Crystal  Symmetry  Functional  Result
ordered Zr0.5Ti0.5Ta6W  No. 202  PET-MAD-S 1.6 (machine-learned potential)  shear modulus (Hill average) 66.04 GPa; Young's modulus (Hill average) 174.4 GPa; highest zone-centre vibration of the computed cell 258.2 cm⁻¹; energy of mixing from TiTa6W and ZrTa6W in the Pm-3 structure -10.33 meV/atom; Poisson's ratio (Hill average) 0.321; longitudinal speed of sound in a polycrystal 4.046 km/s
MnFe2Ni  No. 156  MACE-MPA-0 (machine-learned potential)  shear modulus (Hill average) 72.85 GPa; Young's modulus (Hill average) 186.5 GPa; elastic constant C11 258.7 GPa; elastic constant C12 121.9 GPa; elastic constant C13 47.78 GPa; elastic constant C33 317.6 GPa